{"formula": "LiBa8Cu3(AsO4)7(SO4)", "sg": "P1, No. 1", "xc": "r2SCAN+U", "formation energy from the elements [eV atom⁻¹]": -2.21}
{"formula": "LuPtSn", "sg": "F-43m, No. 216", "xc": "r2SCAN meta-GGA", "formation energy from the elements [eV atom⁻¹]": -1.12}
{"formula": "CaCrB4", "sg": "Cmmm", "xc": "r2SCAN meta-GGA", "formation energy from the elements [eV atom⁻¹]": -0.44}
{"formula": "CaNiVO5", "sg": "C2/c, No. 15", "xc": "r2SCAN+U", "formation energy from the elements [eV atom⁻¹]": -2.26}
{"formula": "Sr3PbSe4", "sg": "I4/mmm, No. 139", "xc": "r2SCAN+rVV10", "formation energy from the elements [eV atom⁻¹]": -1.96}
{"formula": "Cu3ZnScTe4", "sg": "P-43m", "xc": "r2SCAN+rVV10", "formation energy from the elements [eV atom⁻¹]": -0.44}
{"formula": "Sc5Zr10HgB28Bi", "sg": "P3m1", "xc": "r2SCAN meta-GGA", "formation energy from the elements [eV atom⁻¹]": -0.96}
{"formula": "Pt4Si7", "sg": "R-3m, No. 166", "xc": "r2SCAN meta-GGA", "formation energy from the elements [eV atom⁻¹]": -0.47}
{"formula": "Ni16CoSi7O32", "sg": "P-43m", "xc": "r2SCAN+U", "formation energy from the elements [eV atom⁻¹]": -1.93}
{"formula": "V2F9", "sg": "Cc", "xc": "r2SCAN+U+rVV10", "formation energy from the elements [eV atom⁻¹]": -2.85}
{"formula": "Hf3VC4", "sg": "C2/m, No. 12", "xc": "r2SCAN meta-GGA", "formation energy from the elements [eV atom⁻¹]": -0.86}
{"formula": "MgZnO2", "sg": "I41/amd", "xc": "r2SCAN meta-GGA", "formation energy from the elements [eV atom⁻¹]": -2.25}
{"formula": "Li4BaSrCaSi2N6", "sg": "P1, No. 1", "xc": "r2SCAN meta-GGA", "formation energy from the elements [eV atom⁻¹]": -1.02}
{"formula": "NaMoO3", "sg": "Pnma, No. 62", "xc": "r2SCAN meta-GGA", "formation energy from the elements [eV atom⁻¹]": -2.19}
{"formula": "La7Sc", "sg": "Cmmm, No. 65", "xc": "r2SCAN meta-GGA", "formation energy from the elements [eV atom⁻¹]": 0.03}
{"formula": "Sc2CoIn8", "sg": "P4/mmm", "xc": "r2SCAN meta-GGA", "formation energy from the elements [eV atom⁻¹]": -0.29}